Computed values

DFT-HSE06 predicts that chalcopyrite lithium indium telluride [I-42d] ((110) biaxial strain, ε∥ = +2.4%, ε⊥ = 0) has a calculated minimum direct band gap of 2.132 eV. As measured, unstrained LiInTe2 (tetragonal, I-42d) has a band gap of 1.5 eV (direct). DFT-PBEsol predicts that Rb2YScS4 [P2/m] has a calculated minimum direct band gap of 1.831 eV. DFT-PBEsol predicts that K4H4TeS3 [P1] has a calculated minimum direct band gap of 1.294 eV. DFT-HSE06 predicts that pseudowollastonite-type strontium metasilicate ((001) biaxial strain, ε∥ = +3.6%, ε⊥ = 0) has a calculated minimum direct band gap of 6.168 eV. DFT-HSE06 predicts that Ag2ZnSiSTe3 [Cm] has a calculated minimum direct band gap of 1.093 eV and a harmonic average of the effective mass of holes over crystal directions of 0.507 m0. DD-RSH-CAM predicts that LuTaSe4 [P2/c] (-3% [010] uniaxial strain, lateral dimensions fixed) has a calculated minimum direct band gap of 1.252 eV. rSCAN gives NaNbS2 [P-6m2] a calculated minimum direct band gap of 1.543 eV. DFT-r2SCAN gives AlBN2 [P-4m2] (at 2 GPa) a calculated minimum direct band gap of 3.694 eV.